Calculated properties

r²SCAN run on zinc-blende AlAs in F-43m, In on Al's site, neutral finished: distance of the indium atom from its nominal lattice position = 0.00 angstrom
r²SCAN run on beta-trisilicon tetranitride, In at the Si position (In_Si), q = -3, In displaced from the lattice site on relaxation, similar to a vacancy–interstitial complex finished: distance of the indium atom from its nominal lattice position = 1.92 angstrom